- Fe14ZnAl (space group P4/mmm): r2SCAN with spin–orbit coupling magnetic anisotropy constant 0.14 MJ/m³, magnetic anisotropy energy 0.012 meV per magnetic atom, magnetic anisotropy field 0.16 T, magnetic hardness parameter 0.19, bound on the energy product 259 kJ/m³
- Mn3Al (space group Pmmm): r2SCAN with spin–orbit coupling magnetic anisotropy constant 0.044 MJ/m³, magnetic anisotropy energy 0.0051 meV per magnetic atom
- VNi12Al3 (space group P4/mmm): r2SCAN with spin–orbit coupling magnetic anisotropy constant 0.14 MJ/m³, magnetic anisotropy energy 0.030 meV per magnetic atom
- TiV2Cu (space group P4mm, no. 99): r2SCAN with spin–orbit coupling magnetic anisotropy constant 0.16 MJ/m³, magnetic anisotropy energy 0.055 meV per magnetic atom
- SrCo2GeAs (space group I4mm, no. 107): r2SCAN with spin–orbit coupling magnetic anisotropy constant 0.47 MJ/m³, magnetic anisotropy energy 0.13 meV per magnetic atom
- MnCu5In2 (space group P4/mmm, no. 123): r2SCAN with spin–orbit coupling magnetic anisotropy constant -0.071 MJ/m³, magnetic anisotropy energy -0.051 meV per magnetic atom
- Fe2MnAl (space group P4/mmm, no. 123): r2SCAN with spin–orbit coupling magnetic anisotropy constant -1.17 MJ/m³, magnetic anisotropy energy -0.13 meV per magnetic atom
- Fe4Co4Ni5 (space group I4/m): r2SCAN with spin–orbit coupling magnetic anisotropy constant 0.15 MJ/m³, magnetic anisotropy energy 0.010 meV per magnetic atom, magnetic anisotropy field 0.20 T, magnetic hardness parameter 0.24, bound on the energy product 265 kJ/m³